[ωB97M-V/SMD//B3LYP-D4 with no outer waters] aqueous [VO(C2H4NO2)(H2O)3]⁺ ion, distorted octahedral, doublet, ligand bound by 1 amine N and 1 carboxyl O; ligand, in any protonation state: glycinate: intrinsic atomic orbital (IAO) charge of the V atom = 1.41 e, IAO charge on the glycinate ligand = -0.38 e, O(oxo) IAO charge = -0.51 e, average H2O ligand charge (IAO) = 0.16 e, IAO charge on the most positive H = 0.450 e, spin density condensed to the vanadium atom = 1.14